First-principles data

formula & space group & method & result \\
\hline
orthorhombic SrRhSb & Pnma & r²SCAN & volume 23.7 Å³ per atom \\
Tl3Sc3PaS8 & R-3m & r2SCAN+rVV10 & band centre from the valence band top (filled shells, Pa 5f) -1.46 eV; electrons per atom (filled shells, S 3p) 4.7; band centre from the valence band top (filled shells, S 3p) -3.77 eV \\
VOF2 & P1 & r2SCAN+U & mean Bader basin volume (V) 7.0 Å³; mean Bader basin volume (O) 14.8 Å³; mean Bader basin volume (F) 13.8 Å³ \\
tetragonal ZrPt$_6$Al & P4/mmm & r²SCAN & volume 15.5 Å³ per atom \\